Computed values

## polar orthorhombic (Pca21) ZrO2 with Gd on 6.25% of the cation sites and compensating vacancies on 1.56% of the O sites, (001) film at -1% biaxial strain, one quasi-random Zr30Gd2O63 cell
r2SCAN+rVV10 results
mean Born effective charge on Gd atoms: 4.07 e
mean Born effective charge on Zr atoms: 5.35 e
mean Born effective charge on O atoms: -2.68 e

## tetragonal (P42/nmc) phase of HfO2 doped with Gd on 6.25% of cation sites, with 1.56% of the O sites vacant for charge compensation, +1% biaxial strain relative to the polar phase's (001) plane, lowest-energy orientation for this phase, one Hf30Gd2O63 SQS cell
r2SCAN+rVV10 results
remark: the tetragonal cell is distorted, and is tetragonal only on average
mean Born effective charge on Gd atoms: 3.96 e
mean Born effective charge on Hf atoms: 5.05 e
mean Born effective charge on O atoms: -2.53 e